DFT results

YCu2Al3 [P6/mmm], (30-31) surface
functional: r²SCAN
surface energy: 1.47 J/m²

Al16 Li1 S16 Te8 [Cm, monoclinic], (100) surface
functional: r²SCAN
remark: perhaps lowered by a distortion
surface energy: 0.52 J/m²

Ga2 Ru4 Sn1 Zn1 [P4/mmm, tetragonal], (111) surface
functional: r²SCAN+rVV10
surface energy: 2.08 J/m²

La2 O3 S1 Sr1 [R3m, rhombohedral], (011̄8) surface
functional: r²SCAN
surface energy: 0.79 J/m²

Al1 F19 H20 Mg3 O21 Zn16 [P1, triclinic], (011) surface
functional: r²SCAN
surface energy: 0.74 J/m²

Lu3Zr4Pd4 [I4/mmm], (001) surface
functional: r²SCAN
surface energy: 1.09 J/m²

α-Bi₂Ti₄O₁₁, (201) surface
functional: r²SCAN
surface energy: 0.86 J/m²

Ge3 Rh5 [Pbam, orthorhombic], (110) surface
functional: r²SCAN
surface energy: 1.68 J/m²

Mg13Cd4Al12 [I-43m], (100) surface
functional: r²SCAN
surface energy: 0.70 J/m²

Ag3 Cd1 O4 [Pm3̄n, cubic], (100) surface
functional: r²SCAN
remark: perhaps lowered by a distortion
surface energy: 0.77 J/m²

monoclinic Y₂WO₆, (102) surface
functional: r²SCAN
surface energy: 1.18 J/m²

K1 Ta1 Te3 W2 [P2₁/m, monoclinic], (102̄) surface
functional: r²SCAN+rVV10
surface energy: 0.31 J/m²